* skippenite (Bi2Se2Te) (space group R-3m), Na substituting for Bi, 1 in 14: MACE-MPA-0 (machine-learned potential) (remark: doubtful: it includes the strain energy of another functional's geometry) substitution energy -0.5 eV
* cubic V2HfO7 (space group No. 205), In-on-Hf substitution, site fraction 1/4: r²SCAN+rVV10 substitution energy 8.5 eV
* ZnLa2O4 (space group No. 2), Se-on-O substitution (site 4 of 4), site fraction 1/16: r²SCAN+D3(BJ) substitution energy 2.0 eV
* Ga2CoMn (space group No. 123), Ir-on-Co substitution, site fraction 1/8: r2SCAN (remark: doubtful) substitution energy -0.4 eV